compound  system  theory  remark  activation barrier relative to the adsorbed reactant [eV]
reaction SiH2Cl2* → SiHCl2* + H* on Si-terminated CoSi2(111) precovered with 6.3 CH2CHCH2 per nm²  1.12 nm² cell  RPBE//rev-vdW-DF2  the surface itself rearranges; the search may have missed a lower arrangement of the layer; the barrier may be too low, as DFT didn't follow the whole path; a lower path may have been missed; the reactant is unbound in this method, so this means little  2.72